Compound, System, Method, Remark, Result
(101) face of α-cristobalite (SiO2) bearing 4.9 single silanols (≡Si–OH) per square nanometre, "reaction O-Ti(OtBu)3* + H2O → O-Ti(OH)(OtBu)2* + tBuOH (co-reactant's ligand exchange; following O-H* + Ti(OtBu)4 → O-Ti(OtBu)3* + tBuOH; the grafted Ti is bonded to one O of the surface), lateral cell size 1.63 nm²", transition-state theory on rev-vdW-DF2//r2SCAN+rVV10, r2SCAN+rVV10 missed its lab check on barriers; a higher saddle may lie on the way; the products lie above the transition state, log10 of the reaction rate per free site (s⁻¹) from the gas phase at 1 Torr and 100 °C 3.1; log10 of the reaction rate per free site (s⁻¹) from the gas phase at 1 Torr and 200 °C 2.7; log10 of the reaction rate per free site (s⁻¹) from the gas phase at 1 Torr and 300 °C 2.4; log10 of the reaction rate per free site (s⁻¹) from the gas phase at 1 Torr and 400 °C 2.3; log10(k/s⁻¹) from the adsorbed state at 100 °C 5.2; log10(k/s⁻¹) from the adsorbed state at 200 °C 6.6
monoclinic HfO2, "S on the O site complexed with Zr on the Hf site (S(O)–Zr(Hf)), charge -1, spin 1/2, on the O site with 3 Hf at a mean 2.08 Å, about C1 symmetry, nucleus: Hf with 7 O at 2.05 to 2.25 Å, 3.3 Å from the atom with the most spin", r2SCAN on HSE06 geometries, -, net unpaired spin inside the atomic Voronoi polyhedron 0.033 electrons